DFT results

high-Σ asymmetric grain boundary in fcc Cu (Σ75, 52.2°, planes (3 -4 0)/(2 -11 10)) with interstitial O, MLFF-screened site, rank 31 out of 96 counting from the most stable, areal solute concentration 1.04 atoms/nm²
functional: RPBE
remark: not checked against measurements
segregation energy from its most stable site in bulk Cu (negative if bound): -0.69 eV